Simulation summary

monoclinic Ti2NiAs (010) surface (P21/m), d_slab = 3.6 Å / r²SCAN / density of states within about 0.2 eV of the Fermi level 1.285 states/eV per atom
Zr4RuRh (P4/mmm), (101) surface, 15.6 Å film / r2SCAN+SOC / density of states within about 0.2 eV of the Fermi level 0.821 states/eV per atom
tetragonal Cu8Ge (I4/mmm) / PBEsol / density of states within about 0.2 eV of the Fermi level 0.292 states/eV per atom / shear modulus (Hill average) 47.79 GPa / Young's modulus (Hill average) 130.4 GPa / elastic constant C11 256.6 GPa / elastic constant C12 86.45 GPa / elastic constant C13 140.1 GPa
hexagonal Au2Ga2Sn (0001) surface (P63/mmc), d_slab = 6.4 Å / rev-vdW-DF2 (remark: doubtful) / density of states within about 0.2 eV of the Fermi level 0.541 states/eV per atom
SrNi2Ge (R-3m), (10-10) surface, 9.4 Å film / HSE06 (remark: doubtful) / density of states within about 0.2 eV of the Fermi level 0.328 states/eV per atom
hexagonal Mg2RhSi (10-10) surface (P63/mmc), d_slab = 10.8 Å / LDA (remark: doubtful) / density of states within about 0.2 eV of the Fermi level 0.408 states/eV per atom
Cu2Sn3, (0001) film, about 13 Å thick, with Sb for the outermost Sn / MVS / density of states within about 0.2 eV of the Fermi level 0.347 states/eV per atom
monoclinic La3Ni4Si2 (110) surface (C2/m), d_slab = 14.9 Å / HSE06 / density of states within about 0.2 eV of the Fermi level 0.545 states/eV per atom
tetragonal SrLa4 (I4/mmm) / optB88-vdW / density of states within about 0.2 eV of the Fermi level 1.524 states/eV per atom
orthorhombic CoGa2Al6 (001) surface (Immm), d_slab = 6.2 Å / r2SCAN+rVV10 / density of states within about 0.2 eV of the Fermi level 0.343 states/eV per atom
hexagonal ScAgSn (11-20) surface (P-6m2), d_slab = 9.3 Å / SCAN / density of states within about 0.2 eV of the Fermi level 0.736 states/eV per atom
hexagonal AgGa3Al (10-10) surface (P63mc), d_slab = 10.2 Å / r²SCAN (remark: doubtful) / density of states within about 0.2 eV of the Fermi level 0.324 states/eV per atom
CeTeCl, (001) film, approx. thickness 8 Å, S instead of the outermost Te / PBEsol+SOC / density of states within about 0.2 eV of the Fermi level 2.658 states/eV per atom / largest spin moment on one atom 0.942 μB / largest orbital moment on one atom, in size 0.999 μB
palladium monotelluride (PdTe), (11-20) film, thickness ≈ 10 Å / LDA / density of states within about 0.2 eV of the Fermi level 0.595 states/eV per atom
tetragonal BaPt2Zn2 (100) surface (I4/mmm), d_slab = 10.8 Å / BEEF-vdW (remark: doubtful) / density of states within about 0.2 eV of the Fermi level 0.342 states/eV per atom
TiMo (Pmmn), (100) surface, 6.6 Å film / HSE06 / density of states within about 0.2 eV of the Fermi level 0.970 states/eV per atom
Sr2RhGa (R3m), (11-20) surface, 4.3 Å film / vdW-DF-cx (remark: doubtful) / density of states within about 0.2 eV of the Fermi level 0.645 states/eV per atom
monoclinic Ba3Sr (100) surface (C2/m), d_slab = 12.2 Å / r2SCAN+D3(BJ)+SOC / density of states within about 0.2 eV of the Fermi level 1.527 states/eV per atom
La6In2N, (111) film, around 12 Å in thickness, indices relative to the ordered structure's axes / vdW-DF / density of states within about 0.2 eV of the Fermi level 1.207 states/eV per atom
cubic Ca2Rh (111) surface (Fm-3m), d_slab = 3.9 Å / PBEsol / density of states within about 0.2 eV of the Fermi level 0.790 states/eV per atom
tetragonal Cu2NiAsS4 (100) surface (I-42m), d_slab = 10.4 Å / PBEsol / density of states within about 0.2 eV of the Fermi level 0.479 states/eV per atom
monoclinic ZrMoTe4 (Cm), sheet, 1 ML / v2-sregTM (remark: doubtful: the average over energy may be far from the value at the Fermi level itself, and can even change the other way) / density of states within about 0.2 eV of the Fermi level 0.727 states/eV per atom
hexagonal MgScPt (P-62m) / PBEsol / density of states within about 0.2 eV of the Fermi level 0.798 states/eV per atom
monoclinic InSbTe3 (P2/m), sheet, 1 ML / rev-vdW-DF2 (remark: doubtful: the k-mesh, or the interpolation on it, may be too coarse) / density of states within about 0.2 eV of the Fermi level 0.489 states/eV per atom